Calculated properties

CdZn2TeBr4 (I-4m2) was studied in r²SCAN, where its net magnetic moment μ equals 0.00 μB per atom.
Within r2SCAN with the gap of HSE06, with independent particles, Cs₄Zn₅BeTe₈ (I222) is found to have a 248 nm k value of the film of 1.66 and a n_film(248 nm) of 2.80.
Within r²SCAN, K₂SnSi₃As₆ (C2/c) is found to have a net magnetic moment μ of 0.00 μB per atom.
Within Boltzmann transport with scattering in proportion to the density of states (r2SCAN's bands fitted to HSE06's, with spin-orbit coupling), Cu₂HgSnTe₄ (I4̄) is found to have an undoped Seebeck coefficient at 300 K (scattering rate proportional to the DOS) of -267 μV K⁻¹, an n-type Seebeck coefficient S (n = 10²⁰ cm⁻³, T = 300 K, scattering rate ∝ DOS) of -19 μV K⁻¹ and a thermopower at p = 10²⁰ cm⁻³ and T = 300 K with a scattering rate proportional to the density of states of 42 μV K⁻¹.
La₃Ni₂B₂N₃ (I4/mmm) was studied in r²SCAN, where its compression modulus equals 153 GPa.
LiCu₁₂Al₁₆ (I4̄3m) was studied in GGA-PBEsol, where its compression modulus equals 112 GPa.
Cu₂MoO₄ (P2/c) was studied in r2SCAN+U, where its compression modulus equals 70 GPa.
MgZnSn3O8 (P63mc) (temperature: 300) was studied in Boltzmann equation in the hybrid HSE06, where its Tr(κph)/3 at 300 K at the HSE06 level equals 10.9 W/m·K, its min. principal κL (300 K, BTE, HSE06) equals 6.84 W/m·K, its highest-to-lowest directional ratio of lattice thermal conductivity κl at 300 K obtained by solving the BTE with HSE06 equals 1.90, its phonon ⟨Γ/ω⟩ at 300 K (HSE06, BTE) equals 1.40 % and its fractional contribution of the wave-like channel to κph at T = 300 K (BTE, HSE06 force constants) equals 3.26 %.
Ga₂SiTe (I4̄2d) was studied in HSE06+D3, where its net magnetic moment μ equals 0.00 μB per atom.
LiBa₂SrGaP₂H₂S(001) surface (Pmm2) was studied in r²SCAN, where its surface formation energy equals 0.66 J m⁻².
Within r²SCAN, cubic perovskite BaMoO₃ (Pm3̄m) is found to have a calculated energy band gap of 0.00 eV.
Within HSE, CdMn₄S₅ (I4/m) is found to have a calculated energy band gap of 2.47 eV.